Simulation summary

We ran finite-field PBEsol on those unreacted C-H bonds that were held in place (27 per cell) around the step O-H* + HfCl4 → O-HfCl3* + HCl on SiO$_2$(101) (α-cristobalite) terminated by 2.4 OH and 2.4 trimethylsilyloxy groups per nm² (slab model with a cell area of 1.6 nm²) (remark: not checked against measurements; one of several forms of this termination; the product may have lower forms; each bond is taken as a local mode) and found that its summed infrared intensity of their stretches (after the step, field normal to the surface) is 18 km/mol.